First-principles data

With r2SCAN meta-GGA, we obtain for Ga2CuMg3Gd3 (P-62m, no. 189) an electronic DOS at the Fermi energy of 0.40 per eV per atom.

With r2SCAN meta-GGA, we obtain for Al5CuNi2Ti2 (P4/mbm, no. 127) an electronic DOS at the Fermi energy of 0.33 per eV per atom.

Calculations on AlGa2Zn3 (P6_3/mmc, no. 194) with r2SCAN meta-GGA yield an electronic DOS at the Fermi energy of 0.33 per eV per atom.

With r2SCAN meta-GGA, we obtain for Al5Ag3Ba2 (Ibam, no. 72) an electronic DOS at the Fermi energy of 0.46 per eV per atom.

With r2SCAN+rVV10, we obtain for CrMnS4 (P2/m, no. 10) an electronic DOS at the Fermi energy of 0.35 per eV per atom.

Calculations on GaYGe (I4_1md, no. 109) with r2SCAN meta-GGA yield an electronic DOS at the Fermi energy of 0.25 per eV per atom.

Calculations on Hf3CoGa3 (C2/m) with r2SCAN meta-GGA yield an electronic DOS at the Fermi energy of 0.55 per eV per atom.

With r2SCAN meta-GGA, we obtain for Ga2Zn5La5 (C2/m, no. 12) an electronic DOS at the Fermi energy of 0.84 per eV per atom.

With r2SCAN meta-GGA, we obtain for Y4S3 (C2/m, no. 12) an electronic DOS at the Fermi energy of 0.45 per eV per atom.

Calculations on Rh3Ti2Y (P4/mmm, no. 123) with r2SCAN meta-GGA yield an electronic DOS at the Fermi energy of 0.62 per eV per atom.

With r2SCAN meta-GGA, we obtain for AlZn5Y6 (Cmmm, no. 65) an electronic DOS at the Fermi energy of 0.86 per eV per atom.

With r2SCAN meta-GGA, we obtain for ordered Ba0.75Sr0.25Mg2 (P3m1, no. 156) an electronic DOS at the Fermi energy of 0.80 per eV per atom.

Calculations on half-Heusler BiIrHf with r2SCAN meta-GGA yield an electronic DOS at the Fermi energy of 0.005 per eV per atom.

Calculations on IrTm (Pm-3m, no. 221) with r2SCAN meta-GGA yield an electronic DOS at the Fermi energy of 0.34 per eV per atom.

Calculations on RhHfGe (Pnma, no. 62) with r2SCAN meta-GGA yield an electronic DOS at the Fermi energy of 0.64 per eV per atom.

Calculations on Al6PtLa2 (P-3m1, no. 164) with r2SCAN meta-GGA yield an electronic DOS at the Fermi energy of 0.53 per eV per atom.